Compound & Space group & System & Functional & Result \\
\hline
Li2BeF4 & I-42d & - & DD-r2SCANH & calculated band-gap energy 14.84 eV \\
tetragonal RbNbO$_3$ & P4mm & - & r2SCAN & compression modulus 62 GPa \\
hexagonal GdBeSi & P$\bar{6}$m2 & - & r2SCAN & total magnetic moment per atom 2.54 μ_B/atom \\
LiLaTc2O6 & Pmc21 & - & r2SCAN & total magnetic moment per atom 0.00 μ_B/atom \\
orthorhombic KFe$_4$As$_4$ & Cmmm & - & r2SCAN+rVV10 & total magnetic moment per atom 0.00 μ_B/atom \\
orthorhombic CsAlTeS & Immm & - & r2SCAN+rVV10 & total magnetic moment per atom 0.00 μ_B/atom \\
Pr2CoAlO6 & R-3 & - & r2SCAN & D$_{calc}$ 7.16 g/cm3; ΔE vs. competing phases -6 meV/atom \\
monoclinic TlBiS$_2$ & C2/c & - & r2SCAN+rVV10 & total magnetic moment per atom 0.00 μ_B/atom \\
monoclinic Zn$_2$P$_2$S$_6$ & C2/m & - & PBEsol & total magnetic moment per atom 0.00 μ_B/atom \\
cubic K$_2$RuTaO$_6$ & Fm$\bar{3}$m & transition: Néel & r2SCAN linear response & θ$_{CW}$ (linear response) -676 K \\
orthorhombic Np$_2$Pt$_3$Si$_4$ & Amm2 & - & r2SCAN & heat of formation -0.96 eV per atom \\
hexagonal LaNi$_3$P$_2$ & P6/mmm & - & r2SCAN & D$_{calc}$ 7.20 g/cm3; ΔE vs. competing phases 242 meV/atom; cohesive energy 4.84 eV per atom; density of states at the Fermi level 0.60 per eV per atom \\
orthorhombic SrCaCo$_2$O$_5$ & Pmmm & - & r2SCAN & total magnetic moment per atom 0.00 μ_B/atom \\
α-CaAlF$_5$ & C2/c & - & HSE06 & calculated band-gap energy 9.63 eV \\
Mg2FeGa3S8 & Imm2 & - & r2SCAN & heat of formation -0.92 eV per atom \\
hexagonal U$_2$V$_3$P & P6$_3$/mmc & - & r2SCAN & total magnetic moment per atom 0.00 μ_B/atom \\